Calculated properties

We ran HSE on Cr$_3$HfCN$_3$ (P4/mmm) and found that its ΔE$_f$ is -0.7 eV atom⁻¹.
When BaPtIrSi$_2$ (I-4m2) is calculated with MACE-MPA-0 (machine-learned potential) (remark: doubtful: it relaxed to a cell whose proportions differ from the given one's by over 8%), the polycrystalline shear modulus in the Voigt-Reuss-Hill approximation is 35.31 GPa, the VRH-averaged elastic modulus E is 89.50 GPa, the elastic stiffness constant C$_{11}$ is 141.4 GPa, the elastic stiffness constant C$_{12}$ is 46.42 GPa, the elastic stiffness constant C$_{13}$ is 44.07 GPa and the elastic stiffness constant C$_{33}$ is 66.53 GPa.